DFT results

With MACE-MPA-0 (machine-learned potential), we obtain for HfZrNi₂Ge₄ (P4mm, tetragonal) a formation energy of -0.56 eV per atom.
With DFT-PBEsol, we obtain for Ta₂Cu₃Ni₃ (P6̄m2, hexagonal) a formation energy of -0.06 eV per atom.
With revTPSS, we obtain for Cd₄S₂SeTe (I4̄, tetragonal) (remark: doubtful: it includes the strain energy of another functional's geometry) a formation energy of -0.50 eV per atom.
Calculations on Ca₂SnPbAsP (P4mm, tetragonal) (1/1 superlattice) with mBEEF yield a formation energy of -0.79 eV per atom.
Calculations on Bi₂VSbO₈ (I4̄, tetragonal) (1/1 superlattice) with WC (remark: doubtful: it includes the strain energy of another functional's geometry) yield a formation energy of -1.58 eV per atom.
With MACE-MPA-0 (machine-learned potential), we obtain for Sc3TiPt2 (P4/mmm) a formation energy of -0.78 eV per atom.
Calculations on V₂Ru₄ZnSi (P4/mmm, tetragonal) (1/1 superlattice) with AM05 (remark: doubtful: it includes the strain energy of another functional's geometry) yield a formation energy of -0.48 eV per atom.
Calculations on Sc₄CoZnGa₂ (R3̄m, rhombohedral) with DFT-PBEsol yield a formation energy of -0.52 eV per atom.